crystal & symmetry & system & functional & remark & N(E) within ~0.2 eV of EF [states/eV per atom] \\
\hline
hcp Sr & - & (10-10) slab, 3.6 Å film & r2SCAN meta-GGA & - & 1.540 \\
NbBiCl & P3m1 & isolated sheet, 3 layers & DFT (PBE) & doubtful: the differences between the cells may be largely numerical noise or rounding & 0.552 \\